- Sc₂Pt₂Ga, (100) slab, ~8 Å thick, indexed on the ordered crystal's axes, outermost Ga replaced by In: GGA-PBEsol near-Fermi-level density of states (DOS, window half-width ≈ 0.2 eV) 0.702 states/eV per atom
- IrB(100) (space group P4/nmm), 17.1 Å thick layer: r2SCAN+SOC near-Fermi-level density of states (DOS, window half-width ≈ 0.2 eV) 0.348 states/eV per atom